Calculations on Li2NbBr6 (R-3) with r2SCAN+rVV10 yield a total magnetic moment per atom of 0.11 μB/atom.
With r2SCAN+rVV10, we obtain for SnPuNaBr6 (P-31c, No. 163) a volume of 32.9 Å3/atom.
Calculations on Au2Ag5Ge (Pbam, No. 55) with r²SCAN yield a shortest Au–Ge bond length of 2.82 angstrom and a nearest-neighbour spacing d(Ag–Ag) of 2.86 angstrom.
Calculations on PuGdCl6 (C2, No. 5) with HSE06 yield a calculated smallest direct gap of 3.61 eV.
With r²SCAN, we obtain for FeLaSi (Pnma, No. 62) a maximum spin moment within an atomic sphere of 2.56 μ_B and a total energy of the lowest non-AM ordering minus that of the lowest AM ordering of -34 meV per magnetic atom.
With r²SCAN, we obtain for Rh2LaAs2 (C2/m, No. 12) a 46 component of the elastic stiffness tensor in Voigt notation of 2.2 GPa.
With r²SCAN, we obtain for V5Zr5Si6 (Amm2, No. 38) a volume of 15.9 Å3/atom.
With r²SCAN, we obtain for La2MgNi3Ga4 (P-4m2) an average Bader charge of La of 1.48 e, an average Bader charge of Mg of 1.48 e, an average Bader charge of Ni of -0.75 e and an average Bader charge of Ga of -0.54 e.
Calculations on CrIn2ZnF6 (I4/mmm, No. 139) with r2SCAN+U yield a Cr local moment of 3.10 μ_B.
Calculations on GaIrMnV (I-4m2, No. 119) with r²SCAN yield a partial DOS of V 3d states at EF per eV and V atom of 0.90, a partial DOS of Mn 3d states at EF per eV and Mn atom of 0.47, a partial DOS of Ir 5d states at EF per eV and Ir atom of 0.51, a partial DOS of Ga 4s states at EF per eV and Ga atom of 0.013 and a partial DOS of Ga 4p states at EF per eV and Ga atom of 0.17.
Calculations on InBeLiBr4 (P21/m, No. 11) with r2SCAN+rVV10 yield an electron band mass of 1.00 mₑ.
Calculations on Sn2PdMgSr (I-4m2, No. 119) with r²SCAN yield an unscreened Drude plasma energy of 4.34 eV, a smallest principal value of unscreened ħω_p of 4.23 eV, a lowest plasmon energy of 12.38 eV, a fraction of incident sunlight absorbed by an opaque specimen of 49 %, a visible light transmittance of a 10 nm film of 32 % and a width of the energy range where the principal components of Re ε differ in sign of 0.00 eV.